Calculated properties

intermetallic Nb₆AlIn (Pm3̄)
functional: r²SCAN
lattice constant a: 5.243 Å

intermetallic TiWNi₄ (C2/m)
functional: PBE
lattice constant a: 8.562 Å
lattice constant b: 2.749 Å
lattice constant c: 6.921 Å
density: 10.40 g/cm³
mean distance to the nearest neighbour: 2.557 Å
β of the conventional cell: 113.8 °